Boltzmann equation in r2SCAN+U gives Mg₃₀FeNbO₃₂ (P4/mmm, tetragonal) a mean phonon Γ/ω at 300 K (r2SCAN+U BTE) of 0.88 %. r2SCAN+rVV10 gives the SmIO₅(10-2) surface (C2/c, monoclinic) an E_surf of 0.9 J m-2. r2SCAN+rVV10 predicts that CuCd₂GaTe₄ (I-4, tetragonal) has a static relative permittivity of 12. anisotropic Eliashberg theory in r2SCAN gives BaN (C2/m, monoclinic) an anisotropic Eliashberg Tc (r2SCAN, with any spin-orbit correction) of 1.3 K. r2SCAN, on the structure from HSE06 predicts that monoclinic MgWO₄ has a high-frequency dielectric constant calculated with r2SCAN of 4.06. phonons at Γ and the response to a field (r2SCAN) gives RhSbTe (P213) a low-frequency dielectric constant used as input to AMSET of 29.5 and an effective polar-mode energy Epo of 25 meV. HSE06 predicts that YTiSbO₆ (Pna2₁, orthorhombic) has a theoretical smallest direct band-gap energy Eg,dir of 4.61 eV, a theoretical Eg^SOC of 4.52 eV, a D_calc of 5.62 g cm⁻³ and a ΔE vs. competing phases of -8 meV per atom. HSE06 gives rock-salt SnTe (Fm-3m) a theoretical band-gap energy of 0.2 eV. Experimentally, it has a band gap of 0.3 eV (rock-salt, 0 K, direct). r2SCAN gives Ga2SiTe (I-42d) a phonon thermal conductivity κph in the direction where it is highest, from the Boltzmann equation with r2SCAN at 300 K of 12.26 W/(m·K). r2SCAN predicts that AgCuGa₂Se₄ (I-4, tetragonal) has an atomic volume of 23 Å³/atom. r2SCAN predicts that LaAuO₂ (R-3m, rhombohedral) has a net magnetic moment μ of 0.0 μB per atom. r2SCAN predicts that Ba₂HfS₄ (I4/mmm, tetragonal) has a B0 of 62 GPa. r2SCAN, from the Fermi surface gives ScCoRu (Imma, orthorhombic) a direction-averaged plasma frequency of 3.77 eV. r2SCAN+rVV10 predicts that the YScSe₂(02-21) surface (R3m, rhombohedral) has an E_surf of 1.1 J m-2. r2SCAN+U predicts that beta-CuB₄O₇ has an atomic volume of 7 Å³/atom. r2SCAN+U+rVV10 predicts that VSCl (C2/m) has an atomic volume of 20 Å³/atom.